Simulation summary

[rev-vdW-DF2] adsorbate-free rutile-type GeO2(110), ordered monolayer of the sulfonic acid C12H26O3S (R-SO3H → RSO3* + H*, R = dodecyl, H* on a surface anion), coverage 2.8 molecules nm⁻², 1 per surface cell (remark: this kind of calculation missed its lab check; sensitive to the slab's thickness): monolayer thickness (from the uncoated surface's top atom to the molecules', not counting H) = 9.9 Å
[r2SCAN molecular dynamics] ordered In0.5Ga0.5As, recoiling Ga atom, CuAu-ordered ZB, knock-on atom with 4 As neighbours, 144-atom box at 0 K, near-[-1-1-1] recoil (≈3° off), 68° off the nearest bond, undeflected path passing 2.2 Å from the In atom 3.5 Å ahead (remark: not checked against measurements): energy stored in the relaxed damage (after a recoil of 7.57 eV) = 4.65 eV, energy stored in the relaxed damage (after a recoil of 8.29 eV) = 4.65 eV